Calculated properties

DFT (PBEsol) gives P42/nmc tetragonal Hf₀.₅Zr₀.₅O₂ containing 12.5% indium and 12.5% tantalum on the metal sites (stress-free, Hf₁₂Zr₁₂In₄Ta₄O₆₄ SQS supercell, one configuration) (remark: the same calculation in r2SCAN+rVV10 missed its lab check) an energy relative to the polar Pca21 phase of 38.9 meV per formula unit.
r2SCAN meta-GGA gives antipolar orthorhombic Pbca Hf₀.₂₅Zr₀.₇₅O₂ with 3.12% uncompensated O vacancies on the O sites (stress-free, Zr₂₄Hf₈O₆₂ SQS supercell, one configuration) (remark: not checked against measurements) an energy relative to the polar Pca21 phase of -14.0 meV per formula unit.
HSE06 on r2SCAN+rVV10 geometries predicts that tetragonal (P42/nmc) HfO2 with Al on 12.5% of the cation sites and compensating vacancies on 3.12% of the O sites, with the dopants filling adjacent cation planes in turn, normal to the polar phase's a axis (variable-cell relaxation to zero stress, Hf₂₈Al₄O₆₂ supercell) (remark: the same calculation in r2SCAN+rVV10 missed its lab check; the tetragonal cell is distorted, and is tetragonal only on average) has an energy relative to the polar Pca21 phase of 13.9 meV per formula unit.
DFT-LDA predicts that tetragonal (P42/nmc) ZrO2 with Lu on 12.5% of the cation sites and compensating vacancies on 3.12% of the O sites (stress-free, one quasi-random Zr28Lu4O62 cell) (remark: the same calculation in r2SCAN+rVV10 missed its lab check) has an energy relative to the polar Pca21 phase of -51.7 meV per formula unit.
r2SCAN+rVV10 gives P42/nmc tetragonal ZrO₂, Yb on 6.25% of cation sites, compensating O vacancies on 1.56% of O sites (stress-free, Zr₃₀Yb₂O₆₃ SQS supercell, one configuration) (remark: this method missed its lab check) an energy relative to the polar Pca21 phase of -0.9 meV per formula unit.
DFT (PBEsol) gives dual cation-doped m-ZrO₂ (P21/c) with Al on 6.25% and Ge on 3.12% of cation sites and charge-compensating vacancies on 1.56% of O sites (stress-free, Zr₂₉Al₂GeO₆₃ SQS supercell, one configuration) (remark: not checked against measurements; the polar phase is strongly distorted) an energy relative to the polar Pca21 phase of -36.5 meV per formula unit.
r2SCAN meta-GGA gives HfO₂ (Pbcn, SG 60) with manganese at 6.25% of cation sites, charge neutrality being kept by oxygen vacancies at 3.12% of oxygen sites (stress-free, Hf₃₀Mn₂O₆₂ SQS supercell, one configuration) (remark: not checked against measurements) an energy relative to the polar Pca21 phase of 54.6 meV per formula unit.
DFT-LDA gives antipolar o-Hf₀.₅Zr₀.₅O₂ (Pbca) containing 6.25% La and 6.25% Al on a cation basis plus compensating V_O on 3.12% of the O sublattice (stress-free, Hf₁₄Zr₁₄La₂Al₂O₆₂ SQS supercell, one configuration) (remark: not checked against measurements; the polar phase is strongly distorted) an energy relative to the polar Pca21 phase of -8.2 meV per formula unit.
DFT (PBEsol) gives non-polar orthorhombic (Pbcn) HfO2 with La on 6.25% of the cation sites and Nb on 6.25% of the cation sites (stress-free, one quasi-random Hf28La2Nb2O64 cell) (remark: not checked against measurements) an energy relative to the polar Pca21 phase of 48.8 meV per formula unit.
r2SCAN meta-GGA gives yttrium-doped tetragonal HfO₂ (P42/nmc), 6.25% of cation sites, with O vacancies on 1.56% (compensating) plus 1.56% (uncompensated) of O sites (stress-free, Hf₃₀Y₂O₆₂ SQS supercell, one configuration) (remark: the same calculation in r2SCAN+rVV10 missed its lab check; the tetragonal cell is distorted, and is tetragonal only on average) an energy relative to the polar Pca21 phase of 30.2 meV per formula unit.
r2SCAN meta-GGA gives the monoclinic P21/c phase of HfO₂ with 75% of its cations replaced by Zr plane by plane in adjacent cation planes normal to a of the polar phase (variable-cell relaxation to zero stress, Zr₂₄Hf₈O₆₄ supercell) (remark: not checked against measurements) an energy relative to the polar Pca21 phase of -53.0 meV per formula unit.
r2SCAN+rVV10 predicts that P42/nmc tetragonal HfO₂ containing 6.25% indium and 6.25% niobium on the metal sites (stress-free, Hf₂₈In₂Nb₂O₆₄ SQS supercell, one configuration) (remark: this method missed its lab check; the tetragonal cell is distorted, and is tetragonal only on average) has an energy relative to the polar Pca21 phase of 66.1 meV per formula unit.
r2SCAN+rVV10 gives Y,Ce-codoped t-ZrO₂ (P42/nmc) with 12.5% Y and 6.25% Ce on the cation sublattice and 3.12% of O sites vacant for charge compensation (stress-free, Zr₂₆Y₄Ce₂O₆₂ SQS supercell, one configuration) (remark: this method missed its lab check; the polar phase is strongly distorted) an energy relative to the polar Pca21 phase of -35.6 meV per formula unit.
DFT (PBEsol) predicts that monoclinic (P21/c) ZrO2 with Ti on 18.8% of the cation sites (stress-free, one quasi-random Zr26Ti6O64 cell) (remark: not checked against measurements) has an energy relative to the polar Pca21 phase of -65.2 meV per formula unit.
r2SCAN+rVV10 predicts that Er:ZrO₂ in the antipolar Pbca phase, 6.25 cation% Er, with compensating V_O on 1.56% of O sites (stress-free, Zr₃₀Er₂O₆₃ SQS supercell, one configuration) (remark: not checked against measurements) has an energy relative to the polar Pca21 phase of -9.2 meV per formula unit.
HSE06 on r2SCAN+rVV10 geometries predicts that lanthanum and tantalum co-doped Hf₀.₅Zr₀.₅O₂, monoclinic P21/c polymorph, 6.25% and 6.25% of cation sites respectively (stress-free, Hf₁₄Zr₁₄La₂Ta₂O₆₄ SQS supercell, one configuration) (remark: not checked against measurements) has an energy relative to the polar Pca21 phase of -46.3 meV per formula unit.
r2SCAN meta-GGA predicts that gadolinium and tantalum co-doped o-HfO₂ (Pbcn), dopant contents 6.25% Gd and 6.25% Ta of cation sites (stress-free, Hf₂₈Gd₂Ta₂O₆₄ SQS supercell, one configuration) (remark: not checked against measurements) has an energy relative to the polar Pca21 phase of 16.6 meV per formula unit.
HSE06 on r2SCAN+rVV10 geometries gives tetragonal (P42/nmc) Hf0.5Zr0.5O2 with Y on 6.25% of the cation sites, Gd on 6.25% of the cation sites and compensating vacancies on 3.12% of the O sites (stress-free, one quasi-random Hf14Zr14Y2Gd2O62 cell) (remark: the same calculation in r2SCAN+rVV10 missed its lab check; the tetragonal cell is distorted, and is tetragonal only on average; nearer to cubic than to tetragonal) an energy relative to the polar Pca21 phase of -20.5 meV per formula unit.
r2SCAN+rVV10 predicts that non-polar orthorhombic (Pbcn) HfO2 with Ce on 12.5% of the cation sites, with the dopants filling adjacent cation planes in turn, normal to the polar phase's b axis (variable-cell relaxation to zero stress, Hf₂₈Ce₄O₆₄ supercell) (remark: not checked against measurements) has an energy relative to the polar Pca21 phase of 55.7 meV per formula unit.
r2SCAN+rVV10 predicts that monoclinic (P21/c) HfO2 with Y on 3.12% of the cation sites and Ta on 3.12% of the cation sites (stress-free, one quasi-random Hf30YTaO64 cell) (remark: not checked against measurements) has an energy relative to the polar Pca21 phase of -40.7 meV per formula unit.
DFT-LDA gives t-phase Hf₀.₅Zr₀.₅O₂ (space group P42/nmc) with 18.8 cation% Ti (stress-free, Hf₁₃Zr₁₃Ti₆O₆₄ SQS supercell, one configuration) (remark: the same calculation in r2SCAN+rVV10 missed its lab check; the tetragonal cell is distorted, and is tetragonal only on average) an energy relative to the polar Pca21 phase of 18.4 meV per formula unit.
r2SCAN+rVV10 gives monoclinic (P21/c) ZrO2 with Gd on 12.5% of the cation sites and Nb on 12.5% of the cation sites (stress-free, one quasi-random Zr24Gd4Nb4O64 cell) (remark: not checked against measurements) an energy relative to the polar Pca21 phase of -9.9 meV per formula unit.
HSE06 on r2SCAN+rVV10 geometries gives dual cation-doped m-Hf₀.₅Zr₀.₅O₂ (P21/c) with Al on 6.25% and Si on 3.12% of cation sites and charge-compensating vacancies on 1.56% of O sites (stress-free, Zr₁₅Hf₁₄Al₂SiO₆₃ SQS supercell, one configuration) (remark: not checked against measurements; the polar phase is strongly distorted) an energy relative to the polar Pca21 phase of -56.5 meV per formula unit.
DFT (PBEsol) predicts that t-phase Hf₀.₂₅Zr₀.₇₅O₂ (space group P42/nmc) with 6.25 cation% Ce (stress-free, Zr₂₃Hf₇Ce₂O₆₄ SQS supercell, one configuration) (remark: the same calculation in r2SCAN+rVV10 missed its lab check) has an energy relative to the polar Pca21 phase of 24.6 meV per formula unit.